DFT results

r2SCAN on HSE06 geometries gives the La-Cu pair (La_Al–Cuᵢ) in alpha-Al₂O₃ (No. 167) (charge 0, spin 1/2, about C1 symmetry, nucleus: Al with 5 O at 1.81 to 1.99 Å and 1 Cu at 2.17 Å, 2.17 Å from the atom with the most spin) (remark: this charge is never the stable one) a ²⁷Al quadrupolar coupling constant of -12.0 MHz and an atomic spin population (Voronoi partitioning) of 0.183 electrons.
DD-PBE0 on HSE06 geometries predicts that the Hf-S pair (Hf_Al–S_N) in w-AlN (charge +1, spin 1/2, about Cs symmetry, nucleus: Al with 3 N at 1.85 to 1.86 Å and 1 S at 2.21 Å, 3.83 Å from the atom with the most spin) has a ²⁷Al quadrupolar coupling constant of 11.3 MHz and an atomic spin population (Voronoi partitioning) of 0.024 electrons.